Simulation summary

Within r2SCAN+D3(BJ)-ATM, a neutral Se vacancy defect (site 3 of 3) in a sheet of In3GaSe3S (32-atom supercell) (remark: doubtful) is found to have an E_vac − E_CBM of 4.34 eV.